Calculated properties

Ba2TaSnO6 in P4/mmm
functional: PBE
remark: doubtful: it includes the strain energy of another functional's geometry
formation enthalpy: -2.52 eV/atom

InGaSb₂ in Cm, monoclinic
functional: PBE
remark: doubtful: it includes the strain energy of another functional's geometry
formation enthalpy: -0.12 eV/atom

Sr2HfTaO6 in I4/m
functional: r2SCAN+rVV10
remark: doubtful: it includes the strain energy of another functional's geometry
formation enthalpy: -3.48 eV/atom

K2PdF4 in I4/mmm
functional: LDA
remark: doubtful: it includes the strain energy of another functional's geometry
formation enthalpy: -2.24 eV/atom

Cd₂SSe in P3m1, trigonal
functional: PBEsol
formation enthalpy: -0.60 eV/atom

TaVSe₅ in I4mm, tetragonal
functional: PBE
formation enthalpy: -0.24 eV/atom

cesium copper tribromide in P6₃/mmc, hexagonal
functional: PBE
formation enthalpy: -0.99 eV/atom

RbS₄I in F4̄3m, cubic
functional: RPBE
formation enthalpy: 0.31 eV/atom

Hf₄AlGeC₂ in P6̄m2, hexagonal
functional: SCAN
remark: doubtful: it includes the strain energy of another functional's geometry
formation enthalpy: -0.85 eV/atom

double perovskite Ba₂NaReO₆
functional: LDA
remark: doubtful: it includes the strain energy of another functional's geometry
formation enthalpy: -2.63 eV/atom

Sn2GeSiO8 in Cmmm
functional: PBE
remark: doubtful: it includes the strain energy of another functional's geometry
formation enthalpy: -1.64 eV/atom

CuBr, sheet
functional: PBEsol
formation enthalpy: -0.35 eV/atom

nickel monosilicide in Pmmn, orthorhombic
functional: LDA
remark: doubtful: it includes the strain energy of another functional's geometry
formation enthalpy: -0.57 eV/atom
experimental value: NiSi (Pnma): formation enthalpy -20.5 kcal/mol (298 K)

Co₂Pd₃Ni₃Ge₈ in Pm, monoclinic
functional: SevenNet-0 (machine-learned potential)
formation enthalpy: -0.33 eV/atom

FeCo₂Ni₂ in I4/mmm, tetragonal
functional: WC
remark: doubtful: it includes the strain energy of another functional's geometry
formation enthalpy: 0.02 eV/atom

Au₂I₃ in R3̄c, rhombohedral
functional: PET-MAD-S 1.6 (machine-learned potential)
formation enthalpy: -0.05 eV/atom

bulk Janus 3R-MoSSe
functional: PBE
remark: doubtful: it includes the strain energy of another functional's geometry
formation enthalpy: -0.78 eV/atom

HfTiS4 in P2/m
functional: PBE+D3(BJ)
formation enthalpy: -1.53 eV/atom

Hg₃SnSe₂Te₂ in Pmmm, orthorhombic
functional: PBE
remark: doubtful: it includes the strain energy of another functional's geometry
formation enthalpy: -0.17 eV/atom

Mg₃GeO₄ in Cm, monoclinic
functional: LDA
formation enthalpy: -2.32 eV/atom

La2ZnTiO6 in P4/mmm
functional: PBEsol
formation enthalpy: -2.93 eV/atom

Mn₁₀PdAg₃ in P6₃/mmc, hexagonal
functional: PBE
formation enthalpy: 0.50 eV/atom

Au3In4 in I4/mmm
functional: PBEsol
formation enthalpy: -0.08 eV/atom

Sn6O in P-31c
functional: PBEsol
formation enthalpy: -0.21 eV/atom

Na₂NbSbO₆ in R3̄, rhombohedral, ordered, space group R3̄, 100% unlike pairs
functional: vdW-DF
remark: doubtful: it includes the strain energy of another functional's geometry
formation enthalpy: -2.08 eV/atom

YCu₄In in F4̄3m, cubic
functional: r2SCAN
remark: doubtful: it includes the strain energy of another functional's geometry
formation enthalpy: -0.30 eV/atom

Ga₂Al in I4/mmm, tetragonal
functional: PBE
formation enthalpy: 0.04 eV/atom

GeSnO₄ in P6₃mc, hexagonal
functional: SevenNet-0+D3(BJ) (machine-learned potential)
formation enthalpy: -1.39 eV/atom

Ti₄Al₃Ru in Im3̄m, cubic
functional: r2SCAN
remark: doubtful
formation enthalpy: -0.42 eV/atom

CuInSb in I4mm, tetragonal
functional: rev-vdW-DF2
formation enthalpy: 0.15 eV/atom

HfZrSe₄ in P4̄m2, tetragonal
functional: SCAN
formation enthalpy: -1.19 eV/atom

SrCdAsF in P4/nmm, tetragonal
functional: SevenNet-l3i5 (machine-learned potential)
formation enthalpy: -1.87 eV/atom